Task: estimate the HSE06 result for a vacancy of N next to interstitial H in beta-Si3N4 (P63/m) (charge -3, spin 1/2, on the N site with 3 Si at a mean 1.74 Å, about Cs symmetry, nucleus: Si with 4 N at 1.71 to 1.75 Å, 5.01 Å from the atom with the most spin, mean of 2 alike) (remark: the isotropic part lacks core polarization).
Answer: ²⁹Si isotropic hyperfine coupling constant -61.0 MHz and axial component b of the ²⁹Si hyperfine tensor (A∥ = a + 2b) -2.56 MHz

Q: What does DD-PBE0 on HSE06 geometries give for the Si_i defect in 4H-SiC (P6_3mc, no. 186) (4H polytype, charge -1, spin 1/2, about C1 symmetry, nucleus: Si with 4 C at 1.82 to 1.91 Å and 1 Si at 2.48 Å, 2.48 Å from the atom with the most spin) (remark: this charge is never the stable one; the isotropic part lacks core polarization)?
A: The ²⁹Si isotropic hyperfine coupling constant is -20.0 MHz and the axial component b of the ²⁹Si hyperfine tensor (A∥ = a + 2b) is -0.35 MHz.

Task: estimate the PBEsol on HSE06 geometries result for B_Si-V_Si in Si-I (charge 0, spin 1/2, about Cs symmetry, nucleus: Si with 4 Si at 2.34 to 2.38 Å, 5.94 Å from the atom with the most spin, mean of 2 alike) (remark: the isotropic part lacks core polarization).
Answer: ²⁹Si isotropic hyperfine coupling constant -17.8 MHz and axial component b of the ²⁹Si hyperfine tensor (A∥ = a + 2b) -3.52 MHz

Task: estimate the DD-PBE0 on HSE06 geometries result for Ge_Si-N_O in alpha-quartz SiO2 (charge +1, spin 1, about C1 symmetry, nucleus: Si with 3 O at 1.58 Å and 1 N at 1.81 Å, 1.81 Å from the atom with the most spin) (remark: the isotropic part lacks core polarization).
Answer: ²⁹Si isotropic hyperfine coupling constant 21.3 MHz and axial component b of the ²⁹Si hyperfine tensor (A∥ = a + 2b) -0.49 MHz

Task: estimate the DD-PBE0 on HSE06 geometries result for V_Si-H_i in zinc-blende Si0.5Ge0.5 (an ordered alloy, charge 0, spin 1/2, about Cs symmetry, nucleus: Si with 4 Ge at 2.39 to 2.42 Å, 5.96 Å from the atom with the most spin, mean of 2 alike) (remark: the isotropic part lacks core polarization).
Answer: ²⁹Si isotropic hyperfine coupling constant -14.7 MHz and axial component b of the ²⁹Si hyperfine tensor (A∥ = a + 2b) -3.83 MHz

Q: What does r2SCAN on HSE06 geometries give for P_Si-H_i in Si2N2O (Cmc2_1, no. 36) (charge +1, spin 1/2, about C1 symmetry, nucleus: Si with 1 O at 1.61 Å and 3 N at 1.71 to 1.78 Å, 2.88 Å from the atom with the most spin) (remark: this charge is never the stable one; the isotropic part lacks core polarization)?
A: The ²⁹Si isotropic hyperfine coupling constant is -1.62 MHz and the axial component b of the ²⁹Si hyperfine tensor (A∥ = a + 2b) is -0.53 MHz.